DFT results

Rh(Me-amd)(CO)2 + N2H4 → Rh(NH2NH)(CO)2 + HMe-amd (gas phase) (HMe-amd: N,N'-dimethylacetamidine, Me-amd: N,N'-dimethylacetamidinate) was studied in transition-state theory with Eckart tunneling on r2SCAN-D4//ωB97X-D3(BJ) (remark: the same calculation in ωB97M-V missed its lab check on rates; overstated, as the saddle lies below the reactants), where its log10 of the rate constant in cm³ molecule⁻¹ s⁻¹ (100 °C, high-pressure limit) equals -12.7, its log10 of the rate constant in cm³ molecule⁻¹ s⁻¹ (200 °C, high-pressure limit) equals -11.8, its log10 of the rate constant in cm³ molecule⁻¹ s⁻¹ (300 °C, high-pressure limit) equals -12.0 and its log10 of the rate constant in cm³ molecule⁻¹ s⁻¹ (400 °C, high-pressure limit) equals -12.4.
Within transition-state theory with Eckart tunneling on ωB97M-V//ωB97X-D3(BJ), gas-phase silyl group transfer between SiF4 and SiHCl3 producing SiCl3SiF3 and HF (remark: not checked against measurements) is found to have a log10 of the rate constant in cm³ molecule⁻¹ s⁻¹ (100 °C, high-pressure limit) of -57.3, a log10 of the rate constant in cm³ molecule⁻¹ s⁻¹ (200 °C, high-pressure limit) of -48.2, a log10 of the rate constant in cm³ molecule⁻¹ s⁻¹ (300 °C, high-pressure limit) of -42.2 and a log10 of the rate constant in cm³ molecule⁻¹ s⁻¹ (400 °C, high-pressure limit) of -38.0.
Within transition-state theory with Eckart tunneling on PBE0-D3(BJ)//ωB97X-D3(BJ), the gas-phase oxidative addition Rh(EtCp)(CO) + HF → RhH(EtCp)F(CO) (remark: the same calculation in ωB97M-V missed its lab check on rates; may be far slower at low pressure) is found to have a log10 of the rate constant in cm³ molecule⁻¹ s⁻¹ (100 °C, high-pressure limit) of -14.9, a log10 of the rate constant in cm³ molecule⁻¹ s⁻¹ (200 °C, high-pressure limit) of -14.6, a log10 of the rate constant in cm³ molecule⁻¹ s⁻¹ (300 °C, high-pressure limit) of -14.4 and a log10 of the rate constant in cm³ molecule⁻¹ s⁻¹ (400 °C, high-pressure limit) of -14.2.
Within transition-state theory with Eckart tunneling on PW6B95-D3(BJ)//ωB97X-D3(BJ), the exchange reaction SiH(CH3)2(N(CH3)2) (g) + Al(CH3)3 (g) → Si(CH3)3(N(CH3)2) (g) + AlH(CH3)2 (g) (remark: not checked against measurements) is found to have a log10 of the rate constant in cm³ molecule⁻¹ s⁻¹ (100 °C, high-pressure limit) of -26.3, a log10 of the rate constant in cm³ molecule⁻¹ s⁻¹ (200 °C, high-pressure limit) of -24.4, a log10 of the rate constant in cm³ molecule⁻¹ s⁻¹ (300 °C, high-pressure limit) of -23.1 and a log10 of the rate constant in cm³ molecule⁻¹ s⁻¹ (400 °C, high-pressure limit) of -22.1.